Computed values

| formula | space group | case | method | remark | formation enthalpy [eV] |
|---|---|---|---|---|---|
| Mg4La3Sc | P4/mmm | neutral La-on-Mg antisite (9-fold site), 32-atom cell, from the pure elements | r2SCAN | - | 0.51 |
| monoclinic ordered Sn<sub>0.25</sub>Ge<sub>0.75</sub> | C2 | neutral Sn-site vacancy (site 1 of 2), Sn-rich limit, 36-atom supercell | HSE06 | doubtful: it includes the strain energy of another functional's geometry | 3.22 |
| In3Se2S | P3m1 | neutral In vacancy (site 1 of 6), 36-atom cell, from the pure elements | PBEsol+D3(BJ) | doubtful: it includes the strain energy of another functional's geometry | 3.05 |
| tetragonal Mg<sub>3</sub>Sc<sub>4</sub>Hf | P4/mmm | neutral Sc-site vacancy (next to 4 Hf, 4 Mg and 4 Sc), 32-atom host supercell, chemical potentials taken from the elemental phases | PBEsol | - | 2.11 |
| Sc4In3AlN8 | Pm | neutral N vacancy (next to 2 Al, 3 In and 1 Sc), 32-atom cell, from the pure elements | r2SCAN+rVV10 | - | 2.76 |
| cubic Laves phase YbAl<sub>2</sub> | - | neutral Al-site vacancy, Yb-rich limit, 24-atom supercell | r2SCAN+D3(BJ)-ATM | - | 1.16 |
| monoclinic ordered Ge<sub>3.5</sub>Si<sub>3.5</sub>C | Cm | neutral native Si interstitial, 32-atom host supercell, chemical potentials taken from the elemental phases | SCAN+rVV10 | doubtful: it includes the strain energy of another functional's geometry | 1.20 |
| MgCr2Te4 | Fd-3m | neutral Cu interstitial, 28-atom cell, from the pure elements | PBEsol | - | 0.73 |
| trigonal Pt<sub>2</sub>Ni<sub>2</sub>Cu<sub>2</sub>Al<sub>9</sub> | P3m1 | neutral native Ni interstitial, 45-atom host supercell, chemical potentials taken from the elemental phases | PBEsol | - | -0.47 |
| PdSnSe<sub>4</sub> | - | neutral Sn-site vacancy in a sheet, 36-atom host supercell, chemical potentials taken from the elemental phases | PBEsol | - | 3.46 |
| monoclinic FeCoPt<sub>2</sub> | Cm | neutral antisite Pt on the Co sublattice, 36-atom host supercell, chemical potentials taken from the elemental phases | PBEsol | - | 0.03 |
| monoclinic La<sub>3</sub>Rh<sub>2</sub>Pt<sub>7</sub> | C2/m | neutral native Rh interstitial, 36-atom host supercell, chemical potentials taken from the elemental phases | HSE06 | doubtful: it includes the strain energy of another functional's geometry | 1.74 |
| tetragonal MgFeIr<sub>2</sub> | P4/mmm | neutral antisite Fe on the Ir sublattice, 32-atom host supercell, chemical potentials taken from the elemental phases | PBEsol | - | 0.62 |
| In2GaAlP4 | Pc | neutral Al interstitial, 32-atom cell, from the pure elements | LDA | doubtful: it includes the strain energy of another functional's geometry | 2.47 |
| cubic Mg<sub>3</sub>Al<sub>2</sub>Si<sub>3</sub>O<sub>12</sub> | Ia-3d | neutral antisite Al on the Si sublattice, 80-atom host supercell, chemical potentials taken from the elemental phases | HSE06 | doubtful: it includes the strain energy of another functional's geometry | 3.49 |
| fluorite PuO<sub>2</sub> | - | neutral interstitial Li atom, O-rich limit, 24-atom supercell | HSE06 | doubtful: it includes the strain energy of another functional's geometry | -4.39 |
| Zr4C3O | Cmmm | neutral O vacancy, 32-atom cell, from the pure elements | MACE-MPA-0 (machine-learned potential) | - | 5.55 |
| Ti6Cu5Al | P4mm | neutral Cu vacancy (site 1 of 5), 48-atom cell, from the pure elements | N12 | doubtful: it includes the strain energy of another functional's geometry | 1.24 |
| rhombohedral Ag<sub>6</sub>Al | R-3 | neutral Ag-site vacancy, Al-rich limit, 28-atom supercell | LDA | doubtful: it includes the strain energy of another functional's geometry | 1.11 |
| MnO2 | Fd-3m | neutral O vacancy, 24-atom cell, O-rich | GAM | not the ground state; doubtful: it includes the strain energy of another functional's geometry | 2.28 |
| monoclinic Ta<sub>2</sub>NbW<sub>4</sub> | Cm | neutral antisite Nb on the Ta sublattice (14-fold site), 28-atom host supercell, chemical potentials taken from the elemental phases | PET-OMAD-S (machine-learned potential) | - | 0.03 |
| VW4Si10 | Fmmm | neutral W vacancy (site 2 of 2), 45-atom cell, from the pure elements | SevenNet-l3i5 (machine-learned potential) | - | 2.95 |
| tetragonal Sc<sub>3</sub>Pd<sub>12</sub>Sb | P4/mmm | neutral antisite Sb on the Pd sublattice (site 2 of 5), 32-atom host supercell, chemical potentials taken from the elemental phases | r2SCAN | - | 2.21 |
| Bi3SbSTe5 | Cm | neutral Te vacancy (site 5 of 5), 30-atom cell, from the pure elements | rVV10 | - | 1.72 |